Computed values

| Crystal | Symmetry | System | Functional | DOS within ~0.2 eV of E_F [states/eV per atom] |
|---|---|---|---|---|
| Cu2Hf | P6/mmm, hexagonal | (10-11) face, 6.7-Å-thick slab | optB86b-vdW | 0.787 |